DFT results

* Hf₂Pd₃Au₄ (C2/m): r²SCAN theoretical bandgap energy 0.00 eV
* Sm4Si2O7S3 (I41/amd): r²SCAN (remark: 4f levels left out) theoretical bandgap energy 3.04 eV